DFT results

* C38H32O4Si4 (P-1): r2SCAN+rVV10 hole effective mass m_h* at 10° from [100] 2.5 m0, effective hole mass at 10 degrees from the direction perpendicular to the a–c plane 10 m0